First-principles data

According to r²SCAN, Fe4Rh5Cu (P4/mmm, no. 123) has a bulk modulus K of 214 GPa.
At the r²SCAN level, LiAc2PdO6 (P2_1/c, no. 14) shows a Fermi-level density of states g(E_F) in the presence of SOC of 0.64 per eV per atom.
At the r2SCAN+rVV10 level, C17H19ClO (P-1) shows an electron effective mass m* of 6.20 m_0.
According to r²SCAN, U2Ni21B6 (Fm-3m, no. 225) has a volume-normalized absorption cross section of a small nanosphere in water (400–700 nm) of 13 μm²/μm³ and a volume-normalized absorption cross section of a small nanosphere in water (700–1350 nm) of 3.9 μm²/μm³.
According to r²SCAN, EuAuGe (Imm2, no. 44) has a ħω_p of 2.69 eV, an RMS Fermi velocity of 3.73 ×10⁵ m/s, a λ × ρ_0 of 29.5 ×10⁻¹⁶ Ω m², a ħω_p,min of 2.50 eV, a Drude plasma energy (maximum over directions) of 2.90 eV and a resistivity–mean free path product along the best axis of 24.0 ×10⁻¹⁶ Ω m².
According to r²SCAN, SnVSe2 (P-6m2, no. 187) has a mean local plus induced spin moment per V atom of 1.09 μB.
At the r²SCAN level, TiPd8Ge2 (C2/m, no. 12) shows an imaginary part of the interband dielectric function at 3 eV of 15 and an imaginary part of the interband dielectric function at 5 eV of 6.6.
According to r²SCAN, MgCu4Ag (F-43m, no. 216) has an imaginary part of the interband dielectric function at 3 eV of 8.2 and an imaginary part of the interband dielectric function at 5 eV of 3.1.
According to r²SCAN, VNi2Ir8 (C2/m, no. 12) has an imaginary part of the interband dielectric function at 3 eV of 21 and an imaginary part of the interband dielectric function at 5 eV of 7.2.
According to r²SCAN, Cu4AgBi (F-43m, no. 216) (remark: metallic, and in good metals electrons carry most of the heat) has a B/G ratio of 2.91, a longitudinal wave velocity of 3.96 km s⁻¹, a v_t of 1.92 km s⁻¹, a mean acoustic wave velocity of 2.16 km s⁻¹, a Debye temperature (Θ_D) of 261 K and a κ_L,min of 0.71 W/m-K.
At the r²SCAN level, Sc3Hf4TiN8 (R-3m, no. 166) shows a worst-axis ρ_0λ of 11.9 ×10⁻¹⁶ Ω m².
According to r²SCAN, Y2Co2Al (Immm, no. 71) has a net spin moment of 0.46 μB per atom.